Simulation summary

Task: estimate the rVV10 result for C32H16O6 (space group P2_1/c).
Answer: calculated direct gap E_g,dir 0.662 eV

Q: What does GW (G0W0@r2SCAN) give for Bi1 S2 (space group C2/m) (+1.6% uniaxial strain parallel to [001])?
A: The calculated direct gap E_g,dir is 1.899 eV.